[transition-state theory on rev-vdW-DF2//r2SCAN+rVV10] α-cristobalite SiO2(101) with 4.9 single silanols per nm², etch step (*O)2(*S)SiF + HCl(g) → (*O)2SiClF + *SH (HCl breaking the Si-S back bond; S in place of one of the site's O neighbours), 1.63 nm² cell (remark: r2SCAN+rVV10 missed its lab check on barriers): log10 reaction rate (s⁻¹ per free site, from gas, 1 Torr, 25 °C) = -13.3, log10 reaction rate (s⁻¹ per free site, from gas, 1 Torr, 250 °C) = -6.5, log10 reaction rate (s⁻¹ per free site, from gas, 1 Torr, 600 °C) = -2.7, log10 of the rate constant in s⁻¹ for reaction from the adsorbed state at 25 °C = -8.4, log10 of the rate constant in s⁻¹ for reaction from the adsorbed state at 250 °C = 0.2, log10 of the rate constant in s⁻¹ for reaction from the adsorbed state at 600 °C = 4.8
[transition-state theory on RPBE//r2SCAN+rVV10] H-precovered GaN(000-1), reaction SiH4(g) + H* → SiH3* + H2(g) (exchange with a surface group; the molecule's H atom bonds to the surface group's H atom, and the rest of the molecule stays on the surface) at a surface N atom, H coverage of 3/4 monolayer, surface supercell of 1.05 nm² (remark: not checked against measurements): base-10 logarithm of the per-site rate (s⁻¹, per free site) of barrier crossing from the gas at 1 Torr and 700 °C = -2.9, base-10 logarithm of the per-site rate (s⁻¹, per free site) of barrier crossing from the gas at 1 Torr and 900 °C = -1.9, base-10 logarithm of the per-site rate (s⁻¹, per free site) of barrier crossing from the gas at 1 Torr and 1100 °C = -1.2
[transition-state theory on RPBE//r2SCAN+rVV10] silicon (001) with a three-layer germanium overlayer and a clean (2×1) surface, reaction Si2H6(g) → Si2H5* + H* (dissociative adsorption) at the two atoms of one dimer (bare Ge and bare Ge), in-plane supercell area 2.36 nm² (remark: r2SCAN+rVV10 missed its lab check on barriers): base-10 logarithm of the per-site rate (s⁻¹, per free site) of barrier crossing from the gas at 1 Torr and 400 °C = -5.0, base-10 logarithm of the per-site rate (s⁻¹, per free site) of barrier crossing from the gas at 1 Torr and 600 °C = -3.5, base-10 logarithm of the per-site rate (s⁻¹, per free site) of barrier crossing from the gas at 1 Torr and 800 °C = -2.4, base-10 logarithm of the per-site rate (s⁻¹, per free site) of barrier crossing from the gas at 1 Torr and 1000 °C = -1.7
[transition-state theory on ωB97M-V//r2SCAN+rVV10] Si(100)-(2×1) bearing one H and one OH per dimer, with the OH groups lined up along one side of the row, etch step (*Si)2(*SiH)Si(OH) + H2O(g) → (*Si)2Si(OH)2 + *SiH2 (H2O breaking the Si-Si dimer bond), 1.18 nm² slab cell (remark: r2SCAN+rVV10 missed its lab check on barriers): log10 of the rate per empty site in s⁻¹ for gas-phase reactant at 1 Torr crossing the barrier at 25 °C = -14.3, log10 of the rate per empty site in s⁻¹ for gas-phase reactant at 1 Torr crossing the barrier at 250 °C = -7.5, log10 of the rate per empty site in s⁻¹ for gas-phase reactant at 1 Torr crossing the barrier at 600 °C = -3.8, log10 of the rate constant (s⁻¹) from the adsorbed state at 25 °C = -12.8, log10 of the rate constant (s⁻¹) from the adsorbed state at 250 °C = -2.2, log10 of the rate constant (s⁻¹) from the adsorbed state at 600 °C = 3.4